Computed values

With MACE-MPA-0 (machine-learned potential), we obtain for Zr2RuGe2 (space group P4/mbm) (remark: doubtful: it relaxed to a cell whose proportions differ from the given one's by over 8%) a volume of 17.5 Å³/atom.
Calculations on Ag2CrSe2F (space group Pmmn) (no spin) with DFT-r2SCAN yield a volume of 17.4 Å³/atom.
With DFT-r2SCAN, we obtain for MoWO6 (space group P4mm) a volume of 14.1 Å³/atom.
Calculations on Al13P2 (space group R-3m) with PET-MAD-S 1.6 (machine-learned potential) yield a volume of 24.4 Å³/atom.
Calculations on PF3 (trifluorophosphine) (space group P6_3mc) (P = 4 GPa) with DFT (LDA) yield a volume of 12.2 Å³/atom.
With rVV10, we obtain for CaAuGa6 (space group P4/mmm) a volume of 21.1 Å³/atom.
Calculations on LaPd2GeSb (space group P4/nmm) with vdW-DF3-opt1 yield a volume of 20.8 Å³/atom.
With DFT-PBEsol, we obtain for PdPtNi4B2 (space group Amm2) (-0.8% (001) biaxial strain) a volume of 10.2 Å³/atom.
With PET-OMat-S (machine-learned potential), we obtain for CdGeN2 (cadmium germanium nitride) (space group R-3m) a volume of 16.9 Å³/atom.
With DFT-r2SCAN, we obtain for Si2CGe (space group Pmc21) a volume of 15.0 Å³/atom.
With rev-vdW-DF2, we obtain for TiZrSnS6 (space group R3) a volume of 21.7 Å³/atom.
Calculations on Pb2Cd2SSe3 (space group Cm) (P = 4.5 GPa) with DFT-r2SCAN yield a volume of 23.9 Å³/atom.